DFT results

tetragonal BiScO2I2 (P4mm) (on the lattice of YBiO2I2) was studied in r²SCAN+D3(BJ), where its average distance from each atom to its closest neighbor equals 2.594 angstrom and its avg. NN distance at the Sc site (4 neighbors) equals 2.166 angstrom.
ilmenite-type NbLiO3 (R-3) (+4.5% shear strain between [1-100] and [11-20]) was studied in HSE, where its average distance from each atom to its closest neighbor equals 1.919 angstrom, its shortest Nb–X distance (X in the first shell) equals 1.865 angstrom and its maximum first-shell bond length around niobium equals 2.144 angstrom.